Calculated properties

| Crystal | System | Theory | Remark | Result |
|---|---|---|---|---|
| near-interface Si dangling bond with two C and one N back-bonds at nitrided SiO$_{2}$ on 4H-SiC(11$\bar{2}$0) | 0.6 Å into the 4H-SiC from interface 1, total charge 0, reaction: Si-H → H in one of that atom's back bonds | HSE06 | one path at one site in one model; the bonds that change differ from those named; this method missed its lab check | E$_{a}$,fwd 3.25 eV; reverse activation energy 0.60 eV; reaction energy 2.66 eV |
| Si dangling bond back-bonded to three O atoms near the interface of SiO$_{2}$ on Si$_{0.75}$Ge$_{0.25}$(001) strained to Si | 3.6 Å into the amorphous SiO2 from interface 2, total charge 0, reaction: Si-Cl + H2O → Si-OH + HCl | HSE06 | one path at one site in one model; the reactants have a lower arrangement; not checked against measurements | E$_{a}$,fwd 1.10 eV; reaction energy -0.24 eV |
| an N dangling bond (backed by two Al and one Ga) near the interface of Si3N4 on the polar faces of Al0.25Ga0.75N | 0.8 Å into the Al0.25Ga0.75N from interface 2, the N face, (000-1), of Al0.25Ga0.75N against Si3N4, total charge 0, reaction: N-H + H′2 → N-H′ + HH′ | HISS | one path at one site in one model; an end point may not be fully relaxed; more than one step, with one saddle converged; not checked against measurements | E$_{a}$,fwd 1.12 eV |
| dangling bond of N3≡Si• type near the Si$_{3}$N$_{4}$ interface with both polar faces of GaN | 1.0 Å into the amorphous Si3N4 from interface 2, the N face, (000-1), of GaN against Si3N4, total charge 0, reaction: Si• + H2O → Si-OH + H | r2SCAN | one path at one site in one model; the released atom ends up bonded, not free; not checked against measurements | E$_{a}$,fwd 0.17 eV |
| a regular Ge-Ge bond near the interface of nitrided GeO2 on Ge(001) | 1.1 Å into the Ge from interface 2, total charge 0, reaction: among the atoms of Ge-Ge + H2O, a step that breaks Ge-Ge and O-H and forms Ge-H and Ge-H | r2SCAN | one path at one site in one model; a more direct path may be much lower; not checked against measurements | E$_{a}$,fwd 2.10 eV; reverse activation energy 1.18 eV |
| Si dangling bond (backed by two Si and one O) near the interface of SiO2 on Si(001) (model 3) | 0.7 Å into the Si from interface 2, total charge 0, reaction: Si-H → bare Si + H in a nearby bond | HSE06 | one path at one site in one model; this method missed its lab check | E$_{a}$,fwd 2.95 eV; reverse activation energy 0.74 eV; reaction energy 2.21 eV |
| regular network O atom close to the interface of amorphous Al$_{2}$O$_{3}$ on amorphous InGa$_{3}$Zn$_{2}$O$_{8}$ | 3.1 Å into the amorphous Al2O3 from interface 2, total charge +1, reaction: O-H → H on another O, sought towards the channel's middle | r2SCAN | one path at one site in one model; not checked against measurements | E$_{a}$,fwd 0.21 eV; reverse activation energy 0.29 eV; reaction energy -0.07 eV |
| V_O near the a-HfO$_{2}$/a-SiO$_{2}$ interface | 1.5 Å into the amorphous SiO2 from interface 1, total charge +1, reaction: H in the O vacancy → the vacancy + H on a nearby anion | HSE06 | one path at one site in one model; may include a change elsewhere in the stack; not checked against measurements | E$_{a}$,fwd 2.50 eV; reverse activation energy 0.47 eV; reaction energy 2.03 eV |
| non-defect Hf-O bond near the interface of a-InGaZnO$_{4}$ covered by a-HfO$_{2}$ | 1.5 Å into the amorphous HfO2 from interface 2, total charge 0, reaction: Hf-O + H2 → Hf-H + H-O | r2SCAN+rVV10 | one path at one site in one model; more than one step, with one saddle converged; not checked against measurements | E$_{a}$,fwd 0.82 eV; reverse activation energy 0.42 eV |
| N-Ga3 dangling bond near the polar GaN/SiO$_{2}$ interfaces | 1.0 Å into the GaN from interface 2, the N face, (000-1), of GaN against SiO2, total charge 0, reaction: N• + H2 → N-H + H | RPBE | one path at one site in one model; the reactants have a lower arrangement; not checked against measurements | E$_{a}$,fwd 0.28 eV |
| regular Si-O bond near the interface of orthorhombic Hf0.5Zr0.5O2(100) on amorphous SiO2 | 0.6 Å into the amorphous SiO2 from interface 1, total charge 0, reaction: Si-O + H2 → Si-H + H-O | HISS | one path at one site in one model; may include a change elsewhere in the stack; not checked against measurements | E$_{a}$,fwd 2.82 eV; reverse activation energy 0.68 eV; reaction energy 2.14 eV |
| an As dangling bond (backed by one As, one Ga and one In) near the interface of Al2O3 on As-terminated In0.5Ga0.5As(001) | 1.4 Å into the In0.5Ga0.5As from interface 2, the lower As-terminated (001) face of In0.5Ga0.5As against Al2O3, total charge +1, reaction: As-H + H on an anion → bare As + H2 | HISS | one path at one site in one model; the bonds that change differ from those named; more than one step, with one saddle converged; not checked against measurements | E$_{a}$,fwd 1.21 eV |
| V_O near the a-Al$_{2}$O$_{3}$/a-InGaZnO$_{4}$ interface | 0.7 Å into the amorphous InGaZnO4 from interface 2, total charge +1, reaction: H in the O vacancy → the vacancy + H on a nearby anion | HSE06 | one path at one site in one model; may include a change elsewhere in the stack; not checked against measurements | E$_{a}$,fwd 1.83 eV; reverse activation energy 0.95 eV; reaction energy 0.88 eV |
| a Si dangling bond (backed by two Si and one O) near the interface of Al2O3 on Si(001) | 0.6 Å into the Si from interface 1, the upper (001) face of Si against Al2O3, total charge 0, reaction: Si• + HF → Si-F + H | r2SCAN | one path at one site in one model; a route with other bond changes is lower; the released atom ends up bonded, not free; not checked against measurements | E$_{a}$,fwd 1.54 eV; reverse activation energy 1.79 eV |
| regular O atom near the interface of amorphous Al2O3 on ZnO(11-20) | 2.3 Å into the amorphous Al2O3 from interface 2, total charge +1, reaction: O-H → H on another O, sought towards the channel's middle | HSE06 | one path at one site in one model; an end point may not be fully relaxed; not checked against measurements | E$_{a}$,fwd 0.52 eV; reverse activation energy 0.62 eV; reaction energy -0.09 eV |
| ordinary Si–Si bond in the vicinity of the Si(001)/Si$_{4}$O$_{5}$N$_{2}$ interface | 1.0 Å into the Si from interface 1, total charge 0, reaction: among the atoms of Si-Si + HCl, a step that breaks Si-Si and Cl-H and forms Si-H, Si-Cl and Si-H | HISS | one path at one site in one model; a more direct path may be much lower; not checked against measurements | E$_{a}$,fwd 1.29 eV; reverse activation energy 0.98 eV |
| near-interface Si dangling bond (back bonds: 2 N, 1 O) in Si$_{2}$N$_{2}$O on Si(001) | 3.4 Å into the amorphous Si2N2O from interface 2, total charge 0, reaction: Si• + H2 → Si-H + H | RPBE | one path at one site in one model; the released atom ends up bonded, not free; not checked against measurements | E$_{a}$,fwd 0.91 eV |
| an O vacancy near the interface of amorphous HfO2 on amorphous In3GaZn2O8 | 0.5 Å into the amorphous In3GaZn2O8 from interface 1, total charge +2, reaction: H in the O vacancy + H on a nearby anion → the vacancy + H2 | HSE06 | one path at one site in one model; the reactants have a lower arrangement; not checked against measurements | E$_{a}$,fwd 0.89 eV; reaction energy 0.76 eV |
| a C dangling bond (backed by three C) near the interface of SiO2 on diamond(111) | 0.8 Å into the diamond from interface 2, total charge 0, reaction: C• + H2 → C-H + H | r2SCAN | one path at one site in one model; not checked against measurements | E$_{a}$,fwd 0.07 eV; reverse activation energy 0.25 eV; reaction energy -0.18 eV |
| V_O near the a-HfO$_{2}$/a-InGa$_{3}$Zn$_{2}$O$_{8}$ interface | 2.0 Å into the amorphous HfO2 from interface 1, total charge +2, reaction: H in the O vacancy + H on a nearby anion → the vacancy + H2 | r2SCAN | one path at one site in one model; not checked against measurements | E$_{a}$,fwd 0.71 eV; reverse activation energy 0.54 eV; reaction energy 0.17 eV |
| near-interface trivalent germanium (two Ge back bonds, one O back bond), Al$_{2}$O$_{3}$ on Ge(001) | 0.3 Å into the Ge from interface 2, the lower (001) face of Ge against Al2O3, total charge 0, reaction: Ge-H → bare Ge + H in a nearby bond | HSE06 | one path at one site in one model; not checked against measurements | E$_{a}$,fwd 1.89 eV; reverse activation energy 0.42 eV; reaction energy 1.48 eV |
| V_O near the a-HfO$_{2}$/a-InGaZn$_{4}$O$_{7}$ interface | 5.4 Å into the amorphous HfO2 from interface 1, total charge +1, reaction: H in the O vacancy → the vacancy + H on a nearby anion | r2SCAN | one path at one site in one model; not checked against measurements | E$_{a}$,fwd 2.27 eV; reverse activation energy 0.39 eV; reaction energy 1.88 eV |
| Si3≡Si• dangling bond near the HfO$_{2}$/Si(001) interface | 0.7 Å into the Si from interface 2, the lower (001) face of Si against HfO2, total charge 0, reaction: Si• + H2 → Si-H + H | HISS | one path at one site in one model; the bonds that change differ from those named; the released atom ends up bonded, not free; the same calculation in HSE06 missed its lab check | E$_{a}$,fwd 0.86 eV; reverse activation energy 0.89 eV; reaction energy -0.03 eV |
| a Ge dangling bond (backed by two Si and one Ge) near the interface of SiO2 on relaxed Si0.25Ge0.75(001) | 1.4 Å into the Si0.25Ge0.75 from interface 1, total charge 0, reaction: Ge• + H2O → Ge-OH + H | HSE06 | one path at one site in one model; the released atom ends up bonded, not free; not checked against measurements | E$_{a}$,fwd 1.52 eV; reverse activation energy 0.95 eV; reaction energy 0.57 eV |
| V_O near the a-Al$_{2}$O$_{3}$/a-InGaZn$_{4}$O$_{7}$ interface | 1.0 Å into the amorphous InGaZn4O7 from interface 1, total charge +1, reaction: H in the O vacancy → the vacancy + H on a nearby anion | HISS | one path at one site in one model; not checked against measurements | E$_{a}$,fwd 1.99 eV; reverse activation energy 1.69 eV; reaction energy 0.30 eV |
| an O vacancy near the interface of amorphous HfO2 on amorphous Al2O3 | 1.9 Å into the amorphous HfO2 from interface 1, total charge 0, reaction: the O vacancy + H2 → 2 H on its cations | HISS | one path at one site in one model; not checked against measurements | E$_{a}$,fwd 0.13 eV; reverse activation energy 1.49 eV; reaction energy -1.36 eV |
| Ga3≡N• dangling bond near the Al$_{2}$O$_{3}$/GaN(0001) interface | 1.1 Å into the GaN from interface 2, the N face, (000-1), of GaN against Al2O3, total charge 0, reaction: N• + H2 → N-H + H | HSE06 | one path at one site in one model; the start was held apart, and is no minimum; the released atom ends up bonded, not free; a doubtful saddle; no saddle lies above both ends; not checked against measurements | E$_{a}$,fwd 0.00 eV |
| O vacancy near the interface of HfO$_{2}$/SiO$_{2}$ on the (001) surface of Si | 4.5 Å into the amorphous HfO2 from interface 2, the first interface of SiO2 with HfO2, total charge +1, reaction: H in the O vacancy → the vacancy + H on a nearby anion | r2SCAN | one path at one site in one model; not checked against measurements | E$_{a}$,fwd 1.99 eV; reverse activation energy 0.53 eV; reaction energy 1.46 eV |
| an O vacancy near the interface of amorphous SiO2 on amorphous InGaZnO4 (model 2) | 5.4 Å into the amorphous SiO2 from interface 1, total charge 0, reaction: Si-Si + H2 → Si-H + H-Si | HISS | one path at one site in one model; may include a change elsewhere in the stack; not checked against measurements | E$_{a}$,fwd 2.39 eV; reverse activation energy 2.91 eV; reaction energy -0.52 eV |
| dangling bond on a Si atom with two Si-Ge bonds and one Si-Si bond near the interface of a HfO$_{2}$/SiO$_{2}$ gate stack on Si$_{0.75}$Ge$_{0.25}$(001) pseudomorphically strained to Si | 0.6 Å into the Si0.75Ge0.25 from interface 4, the lower (001) face of Si0.75Ge0.25 against SiO2, total charge 0, reaction: Si-H + HF → Si-F + H2 | r2SCAN | one path at one site in one model; not checked against measurements | E$_{a}$,fwd 1.64 eV |
| non-defect Al-O bond near the interface of a-SiO$_{2}$ covered by a-Al$_{2}$O$_{3}$ | 0.6 Å into the amorphous Al2O3 from interface 1, total charge 0, reaction: Al-O + H2O → Al-OH + H-O | r2SCAN | one path at one site in one model; the bonds that change differ from those named; an end point may not be fully relaxed; more than one step, with one saddle converged; not checked against measurements | E$_{a}$,fwd 1.17 eV |